Relaxed structures from a DFT study of interstitial F at the Si core of the basal 90° Shockley partial in SiC (P63mc)

They can include metastable forms and reference structures, such as a clean host or a free molecule. Learned potentials proposed many of the starting structures, and made any amorphous part.

The defect in the dipole's cell (C448FSi448, charge +2, net moment 1 μB), relaxed in r2SCAN:
897
Lattice="19.5527 -20.1928 -1.5565 17.7566 20.1928 1.5522 0 0 12.3107" pbc="T T T"
Si 8.976 -2.387 -0.185
C 8.891 -5.506 -0.063
C 17.59 -17.964 -0.002
Si 19.386 -17.338 -0.001
C 19.459 -15.447 -0.006
Si 15.946 -14.79 -0.008
Si 21.251 -14.821 -0.008
C 15.97 -12.905 -0.01
C 21.285 -12.919 -0.012
Si 14.207 -12.274 -0.01
Si 19.516 -12.285 -0.01
Si 24.855 -12.309 -0.019
C 14.204 -10.405 -0.012
C 19.521 -10.395 -0.011
C 24.866 -10.396 -0.015
Si 12.428 -9.791 -0.014
Si 17.743 -9.764 -0.01
Si 23.084 -9.756 -0.012
Si 28.434 -9.763 -0.017
C 12.411 -7.92 -0.019
C 17.72 -7.873 -0.01
C 23.076 -7.843 -0.011
C 28.444 -7.828 -0.011
Si 8.883 -7.353 -0.036
Si 14.17 -7.283 -0.013
Si 19.488 -7.241 -0.01
Si 24.856 -7.201 -0.01
Si 30.237 -7.21 -0.017
C 14.129 -5.408 -0.01
C 19.434 -5.35 -0.009
C 24.827 -5.283 -0.006
C 30.265 -5.285 -0.02
Si 10.645 -4.888 -0.02
Si 5.412 -4.812 -0.021
Si 15.872 -4.749 -0.008
Si 21.197 -4.707 -0.011
Si 32.093 -4.701 -0.009
Si 26.613 -4.627 0.027
C 10.654 -3.057 -0.01
C 5.494 -2.927 -0.018
C 15.772 -2.858 -0.001
C 21.081 -2.809 -0.014
C 32.182 -2.793 -0.011
Si 13.986 -2.254 0.002
Si 3.796 -2.238 0.013
Si 19.257 -2.197 -0.008
Si 24.618 -2.117 0.012
Si 30.405 -2.126 -0.019
C 13.782 -0.367 0.026
C 19.046 -0.312 -0.004
C 36.018 -0.303 0.009
C 30.776 -0.229 -0.004
Si 32.603 0.37 0.024
C 26.55 -2.683 0.087
C 4.06 -0.345 0.074
Si 5.939 0.244 0.125
Si 11.989 0.229 0.07
Si 27.106 0.533 0.319
Si 9.406 0.204 1.201
C 8.074 -3.029 1.363
Si 25.038 0.54 1.401
C 8.968 2.096 1.413
C 20.24 -17.979 1.54
C 22.123 -15.465 1.532
C 16.806 -15.433 1.531
Si 18.59 -14.805 1.531
Si 23.925 -14.849 1.523
C 13.324 -12.888 1.529
C 18.623 -12.912 1.529
C 23.955 -12.937 1.522
Si 16.858 -12.28 1.529
Si 22.181 -12.294 1.526
C 11.548 -10.414 1.526
C 16.859 -10.4 1.528
C 22.192 -10.393 1.527
C 27.541 -10.406 1.522
Si 9.772 -9.807 1.522
Si 15.084 -9.776 1.527
Si 20.409 -9.761 1.528
Si 25.761 -9.755 1.524
C 9.765 -7.945 1.51
C 15.062 -7.896 1.525
C 20.391 -7.861 1.529
C 25.763 -7.829 1.528
Si 11.529 -7.325 1.525
Si 16.823 -7.257 1.528
Si 22.165 -7.227 1.528
Si 27.55 -7.192 1.532
C 6.259 -5.457 1.516
C 11.509 -5.466 1.528
C 16.771 -5.372 1.531
C 22.116 -5.33 1.529
C 27.559 -5.265 1.542
Si 8.032 -4.877 1.457
Si 13.241 -4.788 1.528
Si 18.523 -4.727 1.53
Si 23.886 -4.679 1.532
Si 29.388 -4.665 1.532
C 2.894 -2.871 1.544
C 13.167 -2.898 1.54
C 18.409 -2.833 1.532
C 23.767 -2.782 1.536
C 29.461 -2.756 1.535
Si 6.377 -2.358 1.527
Si 11.396 -2.311 1.525
Si 16.604 -2.217 1.54
Si 21.924 -2.176 1.533
Si 33.133 -2.188 1.54
C 21.669 -0.293 1.538
Si 19.871 0.33 1.543
Si 29.945 0.405 1.518
C 14.377 2.178 1.549
C 19.714 2.222 1.541
C 24.9 2.39 1.542
Si 5.189 2.798 1.546
Si 10.752 2.757 1.515
Si 16.146 2.823 1.544
Si 21.451 2.872 1.538
Si 31.871 2.902 1.547
C 5.252 4.699 1.537
C 10.687 4.661 1.53
C 16.064 4.713 1.541
C 21.389 4.752 1.543
C 31.923 4.778 1.546
Si 7.059 5.309 1.509
Si 12.468 5.316 1.538
Si 17.831 5.357 1.541
Si 23.135 5.411 1.548
Si 28.422 5.456 1.545
C 7.079 7.232 1.527
C 12.443 7.228 1.54
C 17.796 7.252 1.542
C 23.115 7.285 1.545
C 28.425 7.315 1.542
Si 10.655 7.853 1.537
Si 16.01 7.87 1.542
Si 21.337 7.891 1.542
Si 26.649 7.916 1.545
C 10.659 9.774 1.541
C 16.007 9.766 1.544
C 21.328 9.766 1.541
C 26.644 9.773 1.537
Si 14.23 10.4 1.544
Si 19.557 10.397 1.543
Si 24.866 10.384 1.539
C 24.867 12.249 1.534
C 14.254 12.309 1.548
C 19.573 12.287 1.545
Si 16.044 12.927 1.548
Si 21.349 12.899 1.542
C 21.392 14.78 1.544
Si 27.66 -2.11 1.584
C 11.155 -0.422 1.591
C 1.353 -0.317 1.558
C 16.386 -0.331 1.557
C 33.389 -0.29 1.553
Si 3.162 0.303 1.571
Si 14.564 0.285 1.582
Si 35.195 0.339 1.552
C 3.359 2.195 1.554
C 30.09 2.285 1.556
Si 26.648 2.997 1.572
C 26.662 4.842 1.564
C 16.101 14.823 1.552
Si 17.899 15.448 1.552
C 18.012 17.346 1.559
Si 16.268 17.991 1.559
C 28.164 -0.239 1.652
C 6.749 -0.523 1.759
C 8.28 -0.527 2.472
Si 8.81 -2.358 2.906
Si 8.883 -7.34 3.045
C 8.88 -5.481 3.02
Si 10.619 -4.832 3.049
Si 24.677 -2.126 3.039
C 30.767 -0.252 3.048
C 24.409 -0.238 2.999
Si 22.533 0.364 3.048
Si 7.945 2.72 2.972
C 7.956 4.643 3.026
C 17.578 -17.965 3.072
Si 19.378 -17.338 3.074
C 19.454 -15.448 3.07
Si 15.952 -14.782 3.071
Si 21.247 -14.82 3.068
C 15.974 -12.901 3.069
C 21.283 -12.919 3.065
Si 14.208 -12.276 3.069
Si 19.513 -12.286 3.068
Si 24.857 -12.311 3.058
C 14.205 -10.408 3.067
C 19.52 -10.396 3.067
C 24.868 -10.397 3.063
Si 12.431 -9.796 3.064
Si 17.742 -9.767 3.067
Si 23.085 -9.756 3.065
Si 28.434 -9.763 3.063
C 12.417 -7.93 3.059
C 17.719 -7.875 3.067
C 23.077 -7.843 3.066
C 28.443 -7.829 3.072
Si 14.172 -7.285 3.063
Si 19.487 -7.243 3.068
Si 24.858 -7.202 3.066
Si 30.237 -7.212 3.075
C 14.132 -5.409 3.063
C 19.432 -5.353 3.069
C 24.833 -5.287 3.066
C 30.265 -5.289 3.085
Si 5.413 -4.818 3.065
Si 15.871 -4.747 3.069
Si 21.194 -4.711 3.068
Si 32.092 -4.704 3.077
Si 26.622 -4.628 3.07
C 5.5 -2.941 3.074
C 10.576 -2.938 3.055
C 15.768 -2.855 3.076
C 21.074 -2.817 3.069
C 32.182 -2.798 3.085
C 26.579 -2.683 3.068
Si 3.792 -2.248 3.083
Si 13.976 -2.248 3.084
Si 19.253 -2.2 3.073
Si 30.406 -2.138 3.082
C 13.695 -0.367 3.139
C 3.979 -0.35 3.113
C 19.035 -0.316 3.074
C 36.019 -0.304 3.093
Si 5.772 0.241 3.148
Si 0.523 0.322 3.103
Si 17.235 0.312 3.086
Si 32.57 0.373 3.08
C 6.072 2.132 3.069
C 11.66 2.12 3.085
C 17.063 2.205 3.081
C 22.348 2.249 3.076
C 32.707 2.256 3.086
C 27.519 2.373 3.126
Si 2.498 2.833 3.097
Si 13.449 2.783 3.088
Si 18.813 2.846 3.077
Si 24.057 2.94 3.091
Si 34.496 2.876 3.085
Si 29.277 2.997 3.082
C 13.375 4.682 3.079
C 18.735 4.732 3.079
C 24.026 4.804 3.096
C 29.297 4.84 3.083
Si 9.76 5.279 3.065
Si 15.153 5.336 3.081
Si 20.491 5.378 3.08
Si 25.775 5.448 3.1
Si 31.07 5.436 3.083
C 9.759 7.21 3.075
C 15.121 7.24 3.081
C 20.46 7.264 3.081
C 25.768 7.309 3.087
Si 7.979 7.863 3.069
Si 13.332 7.86 3.081
Si 18.679 7.88 3.08
Si 23.99 7.907 3.083
Si 29.31 7.919 3.082
C 13.332 9.768 3.083
C 18.672 9.766 3.081
C 23.983 9.77 3.078
Si 11.554 10.417 3.081
Si 16.899 10.399 3.083
Si 22.21 10.392 3.08
C 11.57 12.345 3.085
C 16.921 12.298 3.086
C 22.218 12.27 3.08
Si 13.37 12.946 3.086
Si 18.703 12.917 3.085
Si 23.992 12.869 3.073
C 18.758 14.808 3.089
C 13.417 14.851 3.09
Si 20.545 15.427 3.086
Si 15.231 15.461 3.091
C 15.338 17.363 3.096
Si 18.921 17.978 3.099
Si 11.817 0.219 3.186
Si 27.8 0.574 3.321
Si 8.343 0.214 4.293
C 8.06 -3.008 4.496
Si 30.033 0.54 4.541
C 8.797 2.082 4.503
C 20.238 -17.978 4.61
C 22.123 -15.463 4.605
C 16.805 -15.435 4.61
Si 18.59 -14.807 4.61
Si 23.924 -14.848 4.597
C 13.322 -12.893 4.609
C 18.623 -12.913 4.607
C 23.955 -12.936 4.597
Si 16.858 -12.28 4.608
Si 22.181 -12.294 4.603
C 11.549 -10.415 4.604
C 16.859 -10.399 4.607
C 22.192 -10.393 4.604
C 27.54 -10.408 4.599
Si 9.772 -9.808 4.598
Si 15.084 -9.775 4.606
Si 20.41 -9.76 4.605
Si 25.761 -9.756 4.602
C 9.766 -7.948 4.583
C 15.061 -7.894 4.604
C 20.393 -7.859 4.606
C 25.761 -7.829 4.606
Si 11.528 -7.323 4.589
Si 16.822 -7.257 4.606
Si 22.169 -7.224 4.606
Si 27.544 -7.186 4.611
C 6.26 -5.463 4.598
C 11.507 -5.461 4.582
C 16.769 -5.373 4.608
C 22.125 -5.325 4.606
C 27.536 -5.244 4.621
Si 8.023 -4.868 4.556
Si 13.247 -4.799 4.603
Si 18.521 -4.728 4.608
Si 23.9 -4.673 4.603
Si 29.342 -4.622 4.612
C 2.897 -2.866 4.623
C 13.181 -2.92 4.612
C 18.405 -2.836 4.61
C 23.809 -2.766 4.593
C 29.344 -2.641 4.613
Si 11.415 -2.365 4.625
Si 6.381 -2.299 4.61
Si 16.604 -2.218 4.615
Si 21.941 -2.177 4.598
Si 33.135 -2.182 4.617
C 1.372 -0.318 4.647
C 16.397 -0.332 4.622
C 21.691 -0.294 4.578
C 33.358 -0.284 4.62
Si 14.588 0.287 4.639
Si 19.879 0.33 4.6
Si 35.175 0.339 4.625
Si 25.114 0.407 4.579
C 3.374 2.189 4.638
C 14.393 2.18 4.622
C 19.714 2.221 4.613
C 24.956 2.291 4.622
C 30.118 2.372 4.627
Si 10.682 2.685 4.598
Si 5.209 2.783 4.629
Si 16.153 2.826 4.619
Si 21.45 2.871 4.612
Si 31.895 2.937 4.626
C 10.655 4.621 4.61
C 5.259 4.689 4.616
C 16.068 4.715 4.618
C 21.388 4.753 4.617
C 26.662 4.831 4.642
C 31.933 4.8 4.623
Si 7.067 5.295 4.588
Si 12.45 5.296 4.615
Si 17.833 5.359 4.618
Si 23.131 5.423 4.622
Si 28.423 5.45 4.631
C 7.082 7.224 4.604
C 12.435 7.217 4.617
C 17.797 7.253 4.619
C 23.112 7.292 4.621
C 28.425 7.312 4.623
Si 10.653 7.854 4.614
Si 16.011 7.871 4.619
Si 21.335 7.894 4.619
Si 26.649 7.917 4.623
C 10.658 9.775 4.619
C 16.007 9.766 4.621
C 21.327 9.768 4.619
C 26.643 9.772 4.614
Si 14.231 10.403 4.621
Si 19.556 10.398 4.621
Si 24.868 10.386 4.616
C 14.253 12.312 4.625
C 19.573 12.287 4.623
C 24.868 12.254 4.611
Si 16.044 12.928 4.625
Si 21.348 12.898 4.62
C 16.1 14.825 4.629
C 21.392 14.778 4.623
Si 17.9 15.449 4.629
C 18.011 17.348 4.637
Si 16.266 17.991 4.637
Si 27.404 -2.087 4.658
C 6.598 -0.403 4.689
Si 3.192 0.298 4.671
Si 26.661 2.982 4.666
C 11.024 -0.535 4.835
C 26.96 -0.225 4.759
C 9.483 -0.555 5.513
Si 8.976 -2.387 5.971
C 17.59 -17.965 6.144
Si 19.385 -17.338 6.149
C 19.459 -15.448 6.147
Si 15.945 -14.791 6.149
Si 21.251 -14.821 6.146
C 15.97 -12.906 6.147
C 21.285 -12.919 6.143
Si 14.206 -12.275 6.146
Si 19.516 -12.285 6.144
Si 24.855 -12.31 6.136
C 14.203 -10.406 6.144
C 19.521 -10.395 6.144
C 24.866 -10.396 6.141
Si 12.428 -9.791 6.142
Si 17.743 -9.765 6.144
Si 23.085 -9.756 6.143
Si 28.434 -9.764 6.139
C 12.411 -7.92 6.136
C 17.72 -7.874 6.144
C 23.076 -7.843 6.145
C 28.444 -7.83 6.145
Si 8.883 -7.353 6.12
Si 14.17 -7.283 6.143
Si 19.488 -7.242 6.145
Si 24.857 -7.202 6.145
Si 30.237 -7.212 6.14
C 8.891 -5.506 6.092
C 14.129 -5.408 6.146
C 19.434 -5.352 6.145
C 24.83 -5.284 6.148
C 30.264 -5.287 6.139
Si 10.645 -4.888 6.136
Si 5.413 -4.813 6.135
Si 15.872 -4.749 6.148
Si 21.196 -4.709 6.143
Si 32.088 -4.698 6.148
C 10.654 -3.057 6.146
C 5.495 -2.927 6.138
C 21.08 -2.812 6.138
C 32.169 -2.785 6.147
Si 19.256 -2.199 6.145
Si 30.384 -2.129 6.139
C 19.045 -0.314 6.146
C 24.257 -0.259 6.087
C 30.643 -0.228 6.119
Si 22.484 0.357 6.118
Si 32.527 0.375 6.143
C 11.687 2.121 6.141
C 22.341 2.248 6.145
Si 7.956 2.723 6.091
Si 24.051 2.945 6.146
C 7.959 4.646 6.126
Si 9.76 5.283 6.144
Si 7.979 7.862 6.146
Si 26.618 -4.628 6.178
C 15.771 -2.859 6.154
C 26.57 -2.68 6.229
Si 13.985 -2.255 6.157
Si 3.797 -2.238 6.168
Si 24.641 -2.126 6.158
C 13.781 -0.367 6.181
C 4.062 -0.346 6.23
C 36.022 -0.305 6.153
Si 11.988 0.228 6.226
Si 0.515 0.323 6.17
Si 17.229 0.312 6.162
C 6.103 2.141 6.185
C 17.061 2.204 6.159
C 32.699 2.255 6.162
C 27.508 2.359 6.221
Si 2.495 2.836 6.169
Si 13.461 2.795 6.152
Si 18.814 2.844 6.154
Si 34.494 2.873 6.164
Si 29.261 2.957 6.186
C 13.38 4.689 6.155
C 18.736 4.73 6.156
C 24.024 4.806 6.152
C 29.292 4.816 6.171
Si 15.156 5.339 6.155
Si 20.492 5.377 6.156
Si 31.064 5.428 6.165
Si 25.774 5.45 6.173
C 9.759 7.212 6.152
C 15.122 7.241 6.157
C 20.46 7.264 6.158
C 25.768 7.31 6.164
Si 13.333 7.859 6.155
Si 18.679 7.88 6.158
Si 23.99 7.908 6.16
Si 29.31 7.92 6.161
C 13.334 9.766 6.158
C 18.672 9.766 6.16
C 23.983 9.77 6.156
Si 11.556 10.412 6.159
Si 16.898 10.399 6.16
Si 22.21 10.392 6.158
C 11.576 12.334 6.164
C 16.92 12.298 6.163
C 22.218 12.27 6.158
Si 13.372 12.944 6.165
Si 18.703 12.918 6.163
Si 23.992 12.866 6.153
C 13.421 14.849 6.17
C 18.758 14.809 6.166
Si 20.545 15.429 6.165
Si 15.232 15.462 6.169
C 15.339 17.365 6.174
Si 18.924 17.979 6.179
Si 5.94 0.244 6.28
Si 27.178 0.55 6.5
Si 9.406 0.204 7.357
C 8.074 -3.029 7.518
Si 8.032 -4.877 7.612
Si 25.049 0.547 7.558
C 8.968 2.096 7.569
C 20.24 -17.978 7.692
C 22.124 -15.464 7.686
C 16.813 -15.429 7.686
Si 18.595 -14.803 7.685
Si 23.925 -14.849 7.678
C 13.321 -12.891 7.685
C 18.626 -12.91 7.684
C 23.956 -12.937 7.677
Si 16.861 -12.277 7.683
Si 22.182 -12.294 7.681
C 11.548 -10.415 7.682
C 16.86 -10.398 7.682
C 22.192 -10.393 7.682
C 27.541 -10.406 7.678
Si 9.772 -9.807 7.678
Si 15.084 -9.776 7.683
Si 20.409 -9.761 7.683
Si 25.761 -9.756 7.68
C 9.765 -7.945 7.666
C 15.062 -7.896 7.681
C 20.391 -7.861 7.684
C 25.763 -7.83 7.683
Si 11.529 -7.325 7.681
Si 16.823 -7.257 7.683
Si 22.166 -7.227 7.683
Si 27.55 -7.193 7.687
C 6.259 -5.457 7.671
C 11.509 -5.466 7.684
C 16.771 -5.372 7.686
C 22.117 -5.33 7.683
C 27.559 -5.265 7.697
Si 13.241 -4.788 7.684
Si 18.523 -4.727 7.685
Si 23.887 -4.68 7.683
Si 29.388 -4.663 7.693
C 2.894 -2.871 7.698
C 13.167 -2.898 7.696
C 18.409 -2.834 7.686
C 23.77 -2.781 7.678
C 29.459 -2.751 7.698
Si 6.377 -2.358 7.682
Si 11.396 -2.311 7.681
Si 16.604 -2.217 7.694
Si 21.926 -2.177 7.679
Si 33.132 -2.185 7.688
Si 27.654 -2.122 7.747
C 11.154 -0.422 7.747
C 1.353 -0.317 7.71
C 16.386 -0.332 7.71
C 21.681 -0.293 7.666
C 33.389 -0.288 7.656
Si 3.163 0.303 7.726
Si 14.564 0.285 7.737
Si 19.876 0.33 7.684
Si 35.193 0.338 7.682
Si 29.941 0.411 7.716
C 3.359 2.195 7.709
C 14.378 2.178 7.704
C 19.716 2.222 7.691
C 30.089 2.287 7.714
C 24.9 2.393 7.699
Si 5.189 2.798 7.701
Si 10.752 2.757 7.67
Si 16.146 2.823 7.698
Si 21.453 2.871 7.687
Si 31.871 2.902 7.706
Si 26.641 3.014 7.736
C 5.252 4.699 7.691
C 10.687 4.661 7.686
C 16.064 4.713 7.696
C 21.39 4.752 7.694
C 31.922 4.778 7.703
C 26.659 4.852 7.724
Si 7.059 5.309 7.664
Si 12.468 5.316 7.694
Si 17.831 5.357 7.695
Si 23.136 5.411 7.7
Si 28.423 5.456 7.708
C 7.079 7.232 7.682
C 12.443 7.228 7.695
C 17.796 7.252 7.697
C 23.116 7.285 7.699
C 28.426 7.314 7.701
Si 10.655 7.853 7.693
Si 16.01 7.87 7.697
Si 21.337 7.891 7.697
Si 26.649 7.917 7.702
C 10.659 9.774 7.697
C 16.007 9.766 7.699
C 21.328 9.766 7.697
C 26.644 9.773 7.693
Si 14.23 10.401 7.699
Si 19.557 10.397 7.698
Si 24.866 10.384 7.694
C 24.867 12.249 7.69
C 14.253 12.31 7.703
C 19.574 12.287 7.7
Si 16.044 12.927 7.703
Si 21.349 12.899 7.698
C 16.1 14.824 7.707
C 21.393 14.78 7.699
Si 17.899 15.448 7.707
C 18.011 17.346 7.714
Si 16.267 17.991 7.712
C 6.749 -0.523 7.915
C 28.155 -0.244 7.87
C 8.279 -0.527 8.628
Si 8.81 -2.358 9.061
C 24.354 -0.236 9.136
Si 7.945 2.719 9.127
C 17.589 -17.961 9.227
Si 19.384 -17.336 9.229
C 19.458 -15.445 9.225
Si 15.964 -14.772 9.226
Si 21.249 -14.819 9.223
C 15.979 -12.895 9.224
C 21.285 -12.918 9.221
Si 14.209 -12.277 9.225
Si 19.515 -12.285 9.223
Si 24.857 -12.311 9.214
C 14.206 -10.408 9.222
C 19.521 -10.394 9.223
C 24.868 -10.397 9.219
Si 12.431 -9.795 9.22
Si 17.743 -9.765 9.223
Si 23.085 -9.757 9.221
Si 28.434 -9.762 9.219
C 12.418 -7.93 9.214
C 17.719 -7.874 9.223
C 23.076 -7.844 9.222
C 28.443 -7.827 9.228
Si 8.883 -7.34 9.2
Si 14.172 -7.284 9.218
Si 19.487 -7.242 9.223
Si 24.856 -7.203 9.222
Si 30.237 -7.209 9.232
C 8.88 -5.481 9.175
C 14.132 -5.408 9.219
C 19.433 -5.352 9.224
C 24.828 -5.289 9.221
C 30.266 -5.284 9.243
Si 5.413 -4.818 9.221
Si 10.619 -4.832 9.204
Si 15.872 -4.747 9.225
Si 21.195 -4.709 9.222
Si 32.095 -4.703 9.234
Si 26.615 -4.633 9.223
C 5.5 -2.941 9.229
C 10.576 -2.938 9.211
C 15.768 -2.854 9.231
C 21.076 -2.814 9.22
C 32.191 -2.8 9.242
C 26.557 -2.697 9.211
Si 3.791 -2.248 9.238
Si 13.977 -2.248 9.239
Si 19.255 -2.199 9.225
Si 24.659 -2.123 9.189
Si 30.425 -2.121 9.243
C 19.039 -0.314 9.221
C 36.016 -0.302 9.236
C 30.863 -0.233 9.189
Si 17.237 0.312 9.237
Si 22.508 0.366 9.188
Si 32.633 0.366 9.196
C 6.072 2.132 9.224
C 11.66 2.12 9.241
C 17.063 2.205 9.234
C 22.336 2.251 9.228
C 32.731 2.26 9.235
Si 13.449 2.783 9.244
Si 18.813 2.846 9.229
Si 24.044 2.941 9.248
Si 34.511 2.879 9.236
Si 29.284 2.971 9.245
C 7.955 4.643 9.182
C 13.375 4.682 9.235
C 18.736 4.732 9.232
C 24.021 4.804 9.25
C 29.292 4.82 9.246
Si 9.759 5.279 9.22
Si 15.153 5.336 9.236
Si 20.491 5.378 9.233
Si 31.068 5.433 9.241
C 9.759 7.21 9.23
C 15.121 7.24 9.236
C 20.46 7.264 9.235
C 25.766 7.31 9.244
Si 7.979 7.863 9.225
Si 13.332 7.86 9.236
Si 18.679 7.88 9.235
Si 23.988 7.908 9.238
Si 29.308 7.919 9.239
C 13.332 9.768 9.238
C 18.672 9.766 9.237
C 23.983 9.77 9.234
Si 11.554 10.417 9.237
Si 16.899 10.399 9.238
Si 22.21 10.392 9.235
C 11.57 12.345 9.242
C 16.921 12.298 9.241
C 22.218 12.27 9.236
Si 13.37 12.947 9.241
Si 18.703 12.917 9.24
Si 23.992 12.869 9.229
C 18.758 14.808 9.244
C 13.416 14.852 9.244
Si 20.545 15.427 9.241
Si 15.231 15.462 9.246
C 15.337 17.363 9.249
C 13.696 -0.366 9.294
C 3.977 -0.349 9.269
Si 5.771 0.241 9.303
Si 11.818 0.22 9.342
Si 0.522 0.323 9.253
C 27.507 2.356 9.289
Si 2.498 2.833 9.25
Si 25.77 5.451 9.258
Si 18.921 17.978 9.253
Si 27.496 0.543 9.41
Si 8.342 0.214 10.449
F 28.817 0.218 10.533
C 9.766 -7.948 10.739
Si 11.528 -7.323 10.744
C 11.508 -5.46 10.737
Si 8.023 -4.868 10.711
C 8.06 -3.008 10.651
C 23.802 -2.762 10.749
C 21.675 -0.29 10.73
Si 30.388 0.579 10.741
C 8.797 2.082 10.659
Si 7.067 5.295 10.743
C 20.238 -17.977 10.769
C 22.123 -15.462 10.761
C 16.812 -15.431 10.766
Si 18.595 -14.804 10.766
Si 23.924 -14.848 10.753
C 13.321 -12.894 10.764
C 18.625 -12.911 10.763
C 23.955 -12.936 10.753
Si 16.861 -12.277 10.764
Si 22.181 -12.294 10.759
C 11.548 -10.415 10.758
C 16.86 -10.397 10.763
C 22.192 -10.393 10.76
C 27.539 -10.407 10.754
Si 9.772 -9.808 10.753
Si 15.084 -9.775 10.761
Si 20.41 -9.76 10.761
Si 25.761 -9.755 10.758
C 15.061 -7.893 10.759
C 20.392 -7.859 10.762
C 25.761 -7.827 10.761
Si 16.822 -7.256 10.761
Si 22.168 -7.224 10.761
Si 27.545 -7.182 10.767
C 6.259 -5.463 10.753
C 16.77 -5.372 10.763
C 22.123 -5.323 10.761
C 27.534 -5.237 10.777
Si 13.247 -4.799 10.758
Si 18.523 -4.727 10.763
Si 23.898 -4.671 10.759
Si 29.341 -4.606 10.768
C 2.896 -2.865 10.779
C 13.181 -2.919 10.767
C 18.408 -2.833 10.765
C 29.335 -2.615 10.771
Si 11.415 -2.365 10.781
Si 6.38 -2.299 10.765
Si 16.606 -2.217 10.77
Si 21.935 -2.172 10.754
Si 33.147 -2.183 10.771
Si 27.329 -2.081 10.812
C 6.597 -0.403 10.845
C 1.365 -0.317 10.803
C 16.401 -0.331 10.776
C 33.389 -0.28 10.774
Si 3.189 0.299 10.826
Si 14.59 0.287 10.794
Si 19.871 0.331 10.753
Si 35.192 0.341 10.779
Si 24.983 0.388 10.759
C 3.373 2.19 10.793
C 14.394 2.18 10.777
C 19.708 2.222 10.768
C 24.924 2.287 10.781
C 30.182 2.381 10.783
Si 10.682 2.685 10.754
Si 5.208 2.783 10.785
Si 16.154 2.826 10.774
Si 21.442 2.871 10.768
Si 26.637 2.972 10.827
Si 31.938 2.966 10.78
C 10.655 4.621 10.765
C 5.259 4.689 10.772
C 16.068 4.715 10.773
C 21.385 4.753 10.772
C 26.653 4.824 10.797
C 31.95 4.817 10.779
Si 12.451 5.296 10.771
Si 17.834 5.358 10.773
Si 23.128 5.423 10.778
Si 28.418 5.442 10.788
C 7.081 7.224 10.76
C 12.435 7.217 10.773
C 17.798 7.253 10.774
C 23.111 7.292 10.777
C 28.423 7.306 10.778
Si 10.653 7.854 10.77
Si 16.012 7.871 10.774
Si 21.334 7.894 10.775
Si 26.648 7.916 10.78
C 10.658 9.775 10.774
C 16.007 9.766 10.776
C 21.327 9.768 10.774
C 26.643 9.771 10.77
Si 14.231 10.403 10.776
Si 19.556 10.398 10.776
Si 24.867 10.386 10.771
C 14.254 12.311 10.779
C 19.573 12.287 10.778
C 24.868 12.254 10.767
Si 16.045 12.927 10.78
Si 21.348 12.898 10.776
C 16.101 14.824 10.783
C 21.392 14.779 10.778
Si 17.9 15.449 10.784
C 18.012 17.349 10.791
Si 16.267 17.992 10.789
C 26.697 -0.263 10.89
C 11.024 -0.535 10.991
C 9.483 -0.555 11.668
Si 7.956 2.724 12.246
C 24.175 -0.263 12.279
Si 0.514 0.325 12.331
Si 17.23 0.312 12.32
Si 22.44 0.356 12.294
C 6.102 2.141 12.34
C 11.687 2.121 12.296
C 17.06 2.204 12.316
C 22.325 2.25 12.305
C 32.725 2.259 12.323
Si 2.495 2.836 12.326
Si 13.461 2.795 12.307
Si 18.812 2.844 12.312
Si 24.037 2.944 12.306
Si 29.268 2.941 12.334
Si 34.509 2.877 12.322
C 7.959 4.646 12.281
C 13.38 4.689 12.31
C 18.735 4.73 12.313
C 24.018 4.806 12.311
C 29.292 4.806 12.321
Si 9.76 5.283 12.3
Si 15.156 5.339 12.31
Si 20.491 5.377 12.313
Si 25.771 5.446 12.329
Si 31.064 5.428 12.319
C 9.759 7.212 12.307
C 15.123 7.241 12.312
C 20.46 7.263 12.314
C 25.767 7.307 12.319
Si 7.979 7.863 12.302
Si 13.333 7.859 12.311
Si 18.679 7.88 12.314
Si 23.989 7.906 12.316
Si 29.309 7.919 12.315
C 13.334 9.766 12.313
C 18.672 9.766 12.315
C 23.983 9.769 12.311
Si 11.556 10.412 12.314
Si 16.898 10.398 12.316
Si 22.21 10.392 12.313
C 11.577 12.334 12.319
C 16.92 12.298 12.319
C 22.218 12.27 12.313
Si 13.374 12.943 12.32
Si 18.703 12.918 12.318
Si 23.992 12.866 12.308
C 13.424 14.846 12.324
C 18.757 14.809 12.321
Si 20.545 15.43 12.32
Si 15.235 15.461 12.324
C 15.347 17.363 12.329
Si 18.922 17.979 12.334
C 27.508 2.339 12.356
